Calculated properties

orthorhombic ordered Ba0.5Sr1.5Ge (space group Pmc21, #26), positive charge carriers (holes) | r2SCAN + spin-orbit coupling (remark: The undoped crystal's own electrons and holes change the coefficient by 10 μV/K or more up to 10¹⁸ per cm³ at 600 K and up to 10¹⁹ at 900 K, and the second set's often at heavier doping and lower temperature too. Those values, of which some even have their sign reversed, hang on the gap, and on giving electrons and holes the same relaxation time. r2SCAN usually makes a gap too narrow. HSE06 gives these bands a gap of 0.54 eV) | Seebeck coefficient at 900 K (doping 1e+18 per cm³): -120 μV/K | Seebeck coefficient at 900 K (doping 1e+19 per cm³): 85 μV/K | Seebeck coefficient at 900 K (doping 1e+20 per cm³): 232 μV/K | Seebeck coefficient at 900 K (doping 1e+21 per cm³): 109 μV/K
cubic Pt3O4 (space group Pm-3n, #223) | DFT (r2SCAN) | mean phonon frequency (Pt): 168 cm-1 | mean phonon frequency (O): 510 cm-1
orthorhombic BaBiO2I (space group Cmcm, #63), at 600 K | DFT (r2SCAN) | median speed (heat carriers along the worst direction): 1.1 km/s | median lifetime (heat carriers along the worst direction): 12 ps
tetragonal Co2B (space group I4/mcm, #140) | DFT (r2SCAN) | formation energy: -0.2 eV/atom